Calculated properties

According to HSE06, hydrogen interstitial (H_i) in amorphous SnO₂ (mean over sites, Fermi level at the conduction band minimum, against ½H2) (remark: a learned potential made the glass; not checked against measurements; some of its traps are shallow in r2SCAN, and may ionise in a larger cell) has an energy required to form the defect in charge state -1 of 0.20 eV.

According to r2SCAN, K interstitial near the Si₄O₅N₂–Si(001) interface (0.3 Å into the Si from interface 2, bonded to 1 H + 2 N + 6 O at charge +1, bonded to 1 H + 2 N + 2 O + 2 Si at charge -1, Fermi level at the VBM of Si, against bcc K) (remark: one site in one model; its depth differs with its charge; not checked against measurements) has a formation energy of the +1 charge state of 0.06 eV.